Calculated properties

CaNi2(VO)2(PO4)4 (Pmc21) was studied in r2SCAN+U, where its mean Bader effective charge QB of Ca equals 1.68 e, its mean Bader effective charge QB of Ni equals 1.44 e, its mean Bader effective charge QB of V equals 2.42 e, its mean Bader effective charge QB of P equals 3.88 e and its mean Bader effective charge QB of O equals -1.39 e.

Within r2SCAN+U+rVV10, Mo3SeCl7 (Cm) is found to have an average volume per atom of 23.1 A^3/atom.

Within r2SCAN, TiMn2Co5 (I4/mmm) is found to have a mean Ti Bader volume of 9.1 Å3, a mean Mn Bader volume of 11.2 Å3 and a mean Co Bader volume of 12.9 Å3.

Sc2Hf2Zr (R-3m) was studied in r2SCAN, where its average volume per atom equals 23.4 A^3/atom.